Q: What does r2SCAN+rVV10 give for the reaction SiH2Cl2(g) → SiH2Cl* + Cl* (dissociative adsorption) at two neighbouring atoms of a step's edge (bare Si and bare Si) on otherwise hydrogen-terminated Si(001) 2x1 surface with non-rebonded SB-type steps (4.73 nm² cell)?
A: The new Si-Si bond length in the product is 2.34 Å and the interatomic distance of the newly created Cl-Si bond in the reaction product is 2.09 Å.